{"compound": "Ge(100)-(2×1), with one OH and one H on each dimer, and every OH on the same side of the row", "system": "surface Ge atom (bonded to H and 2 Ge, and to O of the adsorbate; 1.5 Å below the adsorbate-free surface's top heavy atom) beside reacted N2O (split into N2 (with no bond to the surface) and O (on Ge)), coverage 0.78 per nm²", "method": "r2SCAN ΔSCF on r2SCAN+rVV10 geometries", "remark": "a 3p hole stands in for the 3d one; other products may be lower", "BE(Ge 3d5/2) relative to E_vac of the surface prior to adsorption (single-line experimental calibration) [eV]": 34.53, "Ge 3d5/2 binding energy shift relative to the substrate peak [eV]": 0.69, "initial-state contribution to the Ge 3d5/2 core-level shift relative to the substrate peak [eV]": 0.22, "final-state contribution to the Ge 3d5/2 core-level shift relative to the substrate peak [eV]": 0.47}